formula; space group; system; method; remark; result
Ba2AlRuO6; R-3m; at 300 K; r2SCAN; -; "lattice thermal conductivity 5.1 W/(m K); isotopically pure lattice thermal conductivity 5.1 W/(m K); lattice thermal conductivity in 100 nm grains 3.7 W/(m K); lattice thermal diffusivity 2.0 mm²/s; isochoric heat capacity 2.50 MJ/(m³ K); heat capacity weighted anharmonic linewidth percent of frequency 1.7"
trigonal BNGS (Ba3Ga3NbSi2O14); P321; at 300 K; r2SCAN; -; "lattice thermal conductivity (a) 2.4 W/(m K); lattice thermal conductivity (b) 2.4 W/(m K); lattice thermal conductivity (c) 3.5 W/(m K)"
1T-silicon ditelluride; P-3m1; -; PBEsol + SOC; -; phonon energy below which half of the resistivity at 77 K lies 7.4 meV
Na2ZnSi2O6; Fdd2; -; HSE06; -; "electronic permittivity 2.43; refractive index 1.56; birefringence 0.005; reflectance below the gap 0.048; electronic polarisability 10.8 Å³ per formula unit"
tetragonal tristrontium silicate (Sr3SiO5); P4/ncc; p-type carriers; r2SCAN + SOC; -; "Seebeck coefficient at 900 K (doping 1e+18 per cm³) 868 μV/K; Seebeck coefficient at 900 K (doping 1e+19 per cm³) 670 μV/K; Seebeck coefficient at 900 K (doping 1e+20 per cm³) 471 μV/K; Seebeck coefficient at 900 K (doping 1e+21 per cm³) 272 μV/K"
BiScIrO6; P-31c; -; r2SCAN; may be too low, without LO-TO splitting; highest phonon frequency 666 cm-1
stannite CuZn2InS4; I-42m; -; r2SCAN; -; "percent change of axes for 1 percent of volume (a) 0.34; percent change of axes for 1 percent of volume (c) 0.32"
monoclinic Ba3SrN2F2; Cm; -; r2SCAN; -; "vibrational free energy (50 K) 29 meV/atom; vibrational free energy (100 K) 24 meV/atom; vibrational free energy (200 K) 2 meV/atom; vibrational free energy (298 K) -31 meV/atom; vibrational free energy (600 K) -175 meV/atom; vibrational free energy (1000 K) -425 meV/atom"
monoclinic CrRh2Se4; C2/m; -; PBEsol; -; "plasma energy (carriers by spin, each) 1.6 eV; states at Fermi level (carriers by spin, each) 0.35 per eV per atom; electron phonon coupling lambda (carriers by spin, each) 0.68; transport electron phonon coupling (carriers by spin, each) 0.71"
O3-potassium chromium disulfide; -; at 600 K; r2SCAN; -; "frequency below which heat is carried (50%) 95 cm-1; frequency below which heat is carried (90%) 215 cm-1"
tetragonal BeCN2; I-42d; -; r2SCAN; -; "strongest infrared line 2141 cm-1; strongest infrared line's intensity 2265 km/mol; total infrared intensity 4877 km/mol; highest polar longitudinal frequency 2295 cm-1"
BaP2; P21/c; -; r2SCAN + SOC; The undoped crystal's own electrons and holes change the coefficient by 10 μV/K or more up to 10¹⁸ per cm³ at 600 K and up to 10¹⁹ at 900 K, and the second set's often at heavier doping and lower temperature too. Those values hang on the gap, and on giving electrons and holes the same relaxation time. r2SCAN usually makes a gap too narrow. HSE06 gives these bands a gap of 1.12 eV; "undoped Seebeck coefficient (best conducting, 600 K) -308 μV/K; undoped Seebeck coefficient (best conducting, 900 K) -180 μV/K; undoped Seebeck coefficient (second, 600 K) -305 μV/K; undoped Seebeck coefficient (second, 900 K) -252 μV/K; undoped Seebeck coefficient (third, 600 K) -38 μV/K; undoped Seebeck coefficient (third, 900 K) -75 μV/K"